According to optB88-vdW//rev-vdW-DF2, the reaction Al(acac)Cl* → Al(acac)* + Cl* on Al-terminated Ni2Al3(10-11) (acac: acetylacetonate) (remark: this method puts whole depositions too far uphill) has a surface reaction energy ΔE, each adsorbate in its own cell of 0.24 eV.

According to optB88-vdW//rev-vdW-DF2, the reaction Ru(Me-amd)2(CO)2* + H* → Ru(Me-amd)(CO)2* + HMe-amd* on Ru(0001) (HMe-amd: N,N'-dimethylacetamidine, Me-amd: N,N'-dimethylacetamidinate) (remark: this method puts whole depositions too far uphill; a ligand is bound by another atom than usual) has a surface reaction energy ΔE, each adsorbate in its own cell of -0.23 eV.